Simulation summary

Formula & Case & Method & Remark & Result \\
\hline
amorphous SiO2 of ordinary density, built by bond switching & reaction Si-O + HBr → Si-Br + H-O of one molecule with one Si-O bond, at one 1.63 Å bond picked for a low product, with the attacked Si bonded to 4 O, and the leaving O to 2 Si at an angle of 133° to the bond, at the transition state & r2SCAN+rVV10 & the glass is a bond-switching model & Si–O distance (attacked atom to leaving atom) 1.83 Å; distance between the attacked Si and the Br of the molecule 2.70 Å; distance d(Br–H) between the molecule's Br and the H being transferred 1.92 Å; O···H distance (leaving atom to transferred atom) 1.05 Å \\
non-crystalline Zn$_{2}$SiO$_{4}$ & reaction Si-O + HCl → Si-Cl + H-O of one molecule with one Si-O bond, at one 1.66 Å bond picked for a low transition state and for a low product, with the attacked Si bonded to 4 O, and the leaving O to 1 Si and 2 Zn at angles of 125° and 130° to the bond, in the product & r2SCAN+rVV10 & a learned potential made the glass; other bonds change too; the molecule splits at another bond first & Si–O distance (attacked atom to leaving atom) 3.66 Å; distance between the attacked Si and the Cl of the molecule 2.24 Å; distance d(Cl–H) between the molecule's Cl and the H being transferred 3.21 Å; O···H distance (leaving atom to transferred atom) 0.98 Å \\
borophosphosilicate glass with three B and two P to 14 Si (modelled as Si28B6P4O75) & reaction Si-O + HCl → Si-Cl + H-O of one molecule with one Si-O bond, at one 1.6 Å bond picked as typical, with the attacked Si bonded to 4 O, and the leaving O to 2 Si at an angle of 138° to the bond, in the product & r2SCAN+rVV10 & the glass is a bond-switching model; the attacked bond doesn't fully break & Si–O distance (attacked atom to leaving atom) 1.81 Å; distance between the attacked Si and the Cl of the molecule 2.19 Å; distance d(Cl–H) between the molecule's Cl and the H being transferred 2.45 Å; O···H distance (leaving atom to transferred atom) 1.08 Å \\
non-crystalline HfSiO$_{4}$ & reaction Si-O + CH3OH → Si-OCH3 + H-O of one molecule with one Si-O bond, one 1.62 Å bond taken as typical, in a 133° Si–O–Si linkage with 4 O on the attacked Si and 2 Si on the leaving-group O, reactant state with the molecule nearby & r2SCAN+rVV10 & a learned potential made the glass & Si–O distance (attacked atom to leaving atom) 1.63 Å; distance between the attacked Si and the O of the molecule 4.82 Å; distance d(O–H) between the molecule's O and the H being transferred 0.98 Å; O···H distance (leaving atom to transferred atom) 5.13 Å \\
amorphous SiO2 with one OH group to six Si (modelled as Si36O75H6) & reaction Si-OH + H2S → Si-SH + H2O of one molecule with one Si-OH bond, at one 1.62 Å bond picked as typical, with the attacked Si bonded to 4 O, and the leaving O to 1 H and 1 Si at an angle of 114° to the bond, with the molecule beside it, before it reacts & r2SCAN+rVV10 & the glass is a bond-switching model & Si–O distance (attacked atom to leaving atom) 1.63 Å; distance between the attacked Si and the S of the molecule 4.01 Å; distance d(S–H) between the molecule's S and the H being transferred 1.34 Å; O···H distance (leaving atom to transferred atom) 3.85 Å \\
porous organosilicate glass (SiCOH) with two methyl groups to three Si (modelled as Si27C18O45H54) & reaction Si-O + CH3OH → Si-OCH3 + H-O of one molecule with one Si-O bond, at one 1.61 Å bond picked as typical, with the attacked Si bonded to 4 O, and the leaving O to 2 Si at an angle of 143° to the bond, in the product & r2SCAN+rVV10 & the glass is a bond-switching model & Si–O distance (attacked atom to leaving atom) 3.31 Å; distance between the attacked Si and the O of the molecule 1.63 Å; distance d(O–H) between the molecule's O and the H being transferred 1.84 Å; O···H distance (leaving atom to transferred atom) 0.97 Å \\
amorphous silicon oxycarbide with 9% C and no H (modelled as Si42C10O64) & reaction Si-O + HBr → Si-Br + H-O of one molecule with one Si-O bond, at one 1.68 Å bond picked for a low transition state, with the attacked Si bonded to 3 O and 1 C, and the leaving O to 2 Si at an angle of 125° to the bond, with the molecule beside it, before it reacts & r2SCAN+rVV10 & the glass is a bond-switching model & Si–O distance (attacked atom to leaving atom) 1.68 Å; distance between the attacked Si and the Br of the molecule 4.96 Å; distance d(Br–H) between the molecule's Br and the H being transferred 1.43 Å; O···H distance (leaving atom to transferred atom) 3.77 Å \\
organosilicate glass (SiCOH) with one methyl group to three Si (modelled as Si30C10O55H30) & reaction Si-O + CH3OH → Si-OCH3 + H-O of one molecule with one Si-O bond, at one 1.63 Å bond picked for a low transition state, with the attacked Si bonded to 4 O, and the leaving O to 2 Si at an angle of 126° to the bond, in the product & r2SCAN+rVV10 & the glass is a bond-switching model & Si–O distance (attacked atom to leaving atom) 2.73 Å; distance between the attacked Si and the O of the molecule 1.64 Å; distance d(O–H) between the molecule's O and the H being transferred 1.64 Å; O···H distance (leaving atom to transferred atom) 0.98 Å \\